{"compound": "reaction PtF6(g) + 6 CH3CH2I(g) + 3 H2(g) → Pt(s) + 6 C2H4(g) + 6 HF(g) + 6 HI(g)", "method": "ωB97M(2) with measured sublimation enthalpies", "remark": "the same calculation in ωB97M-V missed its lab check", "reaction enthalpy at 298 K [eV]": -4.98}
{"compound": "the reaction Mo((CH3)3CN)2(N(CH3)2)2(g) + Si2H6(g) → MoSi2(s) + (CH3)3CNH2(g) + CH3C(CH2)CH3(g) + 2 CH3NCH2(g) + 7/2 H2(g) + 1/2 N2(g)", "method": "ωB97M(2) with measured sublimation enthalpies and rev-vdW-DF2's formation energy of the solid", "remark": "the same calculation in ωB97M-V missed its lab check", "reaction enthalpy at 298 K [eV]": -0.57}
{"compound": "the reaction Ti(C6H6)2(g) + 2 SiCl4(g) + 7 H2(g) → TiSi2(s) + C6H6(g) + 3 C2H4(g) + 8 HCl(g)", "method": "CCSD(T) with measured sublimation enthalpies and rev-vdW-DF2's formation energy of the solid", "reaction enthalpy at 298 K [eV]": 4.92}
{"compound": "the reaction Ru(Me-amd)2(CO)2(g) + 4 H2O(g) → Ru(s) + 4 HCN(g) + 6 CO(g) + 11 H2(g)", "system": "Me-amd: N,N'-dimethylacetamidinate", "method": "ωB97M(2) with measured sublimation enthalpies", "remark": "the same calculation in ωB97M-V missed its lab check", "reaction enthalpy at 298 K [eV]": 11.90}
{"compound": "the reaction 1/2 [NiCl2]2(g) → Ni(s) + Cl2(g)", "method": "ωB97M-V with measured sublimation enthalpies", "remark": "this method missed its lab check", "reaction enthalpy at 298 K [eV]": 1.36}
{"compound": "gas–solid reaction W(C6H6)2(g) + 6 H2O2(g) -> W(s) + C6H6(g) + 6 CO2(g) + 9 H2(g)", "method": "ωB97M(2) with measured sublimation enthalpies", "remark": "the same calculation in ωB97M-V missed its lab check", "reaction enthalpy at 298 K [eV]": -18.69}
{"compound": "W(CH3)6(g) + 2 SiH4(g) → WSi2(s) + 4 H2(g) + 6 CH3(g)", "method": "CCSD(T) with measured sublimation enthalpies and rev-vdW-DF2's formation energy of the solid", "reaction enthalpy at 298 K [eV]": 4.72}
{"compound": "reaction MoO2(acac)2(g) + H2(g) → Mo(s) + 6 CO(g) + 4 CH4(g)", "system": "acac: acetylacetonate", "method": "CCSD(T) with measured sublimation enthalpies", "reaction enthalpy at 298 K [eV]": 2.41}
{"compound": "reaction 11/3 AlH3(N(CH3)3)(g) + 1/2 [NiCl2]2(g) → NiAl3(s) + 2/3 AlCl3(g) + 11/3 N(CH3)3(g) + 11/2 H2(g)", "method": "ωB97M-V with measured sublimation enthalpies and rev-vdW-DF2's formation energy of the solid", "remark": "this method missed its lab check", "reaction enthalpy at 298 K [eV]": -3.69}
{"compound": "reaction Co(EtCp)2(g) + 5 CH3CH2OH(g) → Co(s) + 5 CH3CHO(g) + 7 C2H4(g)", "method": "ωB97M-V with measured sublimation enthalpies", "remark": "this method missed its lab check", "reaction enthalpy at 298 K [eV]": 5.23}
{"compound": "the reaction 6 AlH3(N(CH3)3)(g) + 1/2 [ScI3]2(g) → Al3Sc(s) + 3 AlI(g) + 6 N(CH3)3(g) + 9 H2(g)", "method": "CCSD(T) with measured sublimation enthalpies and rev-vdW-DF2's formation energy of the solid", "reaction enthalpy at 298 K [eV]": 5.54}
{"compound": "the reaction 5 TiCpCl3(g) + 63/2 SiH2I2(g) → Ti5Si3(s) + 5 CpH(g) + 21 SiHI3(g) + 15/2 SiCl2(g) + 37/2 H2(g)", "method": "CCSD(T) with measured sublimation enthalpies and rev-vdW-DF2's formation energy of the solid", "reaction enthalpy at 298 K [eV]": 15.69}
{"compound": "reaction Cu(hfac)(cod)(g) + 13/2 H2O2(g) → Cu(s) + cyclo[CH2CHCHCH2CHCHCHCH](g) + 5 CO2(g) + 5 H2O(g) + 6 HF(g)", "system": "cod: 1,5-cyclooctadiene, hfac: hexafluoroacetylacetonate", "method": "ωB97M(2) with measured sublimation enthalpies", "remark": "the same calculation in ωB97M-V missed its lab check", "reaction enthalpy at 298 K [eV]": -22.53}
{"compound": "reaction Ru(CO)5(g) + 3/2 AlH(CH3)2(g) → RuAl(s) + 1/2 Al(CH3)3(g) + 5 CO(g) + 3/2 CH4(g)", "method": "ωB97M(2) with measured sublimation enthalpies and rev-vdW-DF2's formation energy of the solid", "remark": "the same calculation in ωB97M-V missed its lab check", "reaction enthalpy at 298 K [eV]": -0.42}
{"compound": "the reaction Ti(CH3)2Cp2(g) + 1/2 Si2H6(g) → TiSi(s) + 16/7 CpH(g) + 3/2 H2(g) + 4/7 CH4(g)", "method": "ωB97M-V with measured sublimation enthalpies and rev-vdW-DF2's formation energy of the solid", "remark": "this method missed its lab check", "reaction enthalpy at 298 K [eV]": -0.10}
{"compound": "reaction Ir(CH2CHCHCH2)Cp(g) + 4/3 O3(g) → Ir(s) + CpH(g) + 5/6 CH2CHCHCH2(g) + 2/3 CO2(g) + 4/3 O2(g)", "method": "ωB97M(2) with measured sublimation enthalpies", "remark": "the same calculation in ωB97M-V missed its lab check", "reaction enthalpy at 298 K [eV]": -4.77}
{"compound": "reaction Rh(hfac)(CO)2(g) + AlH3(N(CH3)3)(g) → Rh(s) + AlH2(hfac)(g) + N(CH3)3(g) + 2 CO(g) + 1/2 H2(g)", "system": "hfac: hexafluoroacetylacetonate", "method": "ωB97M-V with measured sublimation enthalpies", "remark": "this method missed its lab check", "reaction enthalpy at 298 K [eV]": -0.93}
{"compound": "reaction 7/3 AlH3(N(CH3)3)(g) + 1/4 [CuCl]4(g) → CuAl2(s) + 1/3 AlCl3(g) + 7/3 N(CH3)3(g) + 7/2 H2(g)", "method": "CCSD(T) with measured sublimation enthalpies and rev-vdW-DF2's formation energy of the solid", "reaction enthalpy at 298 K [eV]": -1.06}
{"compound": "reaction CoCp(CO)2(g) + 2 SiH3N(CH3)2(g) → CoSi2(s) + CpH(g) + 2 HN(CH3)2(g) + 2 CO(g) + 3/2 H2(g)", "method": "ωB97M-V with measured sublimation enthalpies and rev-vdW-DF2's formation energy of the solid", "remark": "this method missed its lab check", "reaction enthalpy at 298 K [eV]": -1.15}
{"compound": "reaction 4 Al(CH3CH(CH2)CH3)3(g) + TiCpCl3(g) → TiAl(s) + 3 AlCl(g) + 12 CH3C(CH2)CH3(g) + 5/3 CH3CCH(g) + 31/6 H2(g)", "method": "ωB97M-V with measured sublimation enthalpies and rev-vdW-DF2's formation energy of the solid", "remark": "this method missed its lab check", "reaction enthalpy at 298 K [eV]": 14.28}